Simulation summary

Formula, Space group, Method, Depth of the polar well [meV per atom], Barrier to reversing the polarisation [meV per atom]
hexagonal PI3, P6_3, r²SCAN+rVV10, 152.4, 152.4
monoclinic Na3YF6, Pc, "r²SCAN, an upper bound", 9.3, 9.3
NaTiO(AsO4), Pna21, "r²SCAN, an upper bound", 20.4, 20.4
WOSCl, C2, r²SCAN+rVV10, 2.5, 2.5
Pb2TeO5, C2/c, "r²SCAN+rVV10, an upper bound", 0.0, 0.0
MgCd7O8, P3m1, DFT-r2SCAN, -12.2, 12.1
hexagonal Al3BC3, P6_3cm, "r²SCAN, an upper bound", 0.8, 0.8
tetragonal K2CdCl2F2, I4/mmm, "r²SCAN, an upper bound", 0.0, 0.0